Simulation summary

At the vdW-DF-cx level, TiSn₂NbSe₈ (P3m1) shows an average DOS within approximately ±0.4 eV of the Fermi level of 0.339 states/eV per atom.